formula & space group & theory & shear elastic modulus [GPa] & modulus of elasticity [GPa] \\
\hline
HfTi2C3 & P-3m1 & r²SCAN & 189 & 453 \\
Zn3InAlO6 & R3m & r²SCAN & 57 & 153 \\
Mg$_2$NiTa$_2$O$_8$ & C2/c, No. 15 & r2SCAN+U & 74 & 193 \\
Mn5Co2 & R-3m & r²SCAN & 53 & 138 \\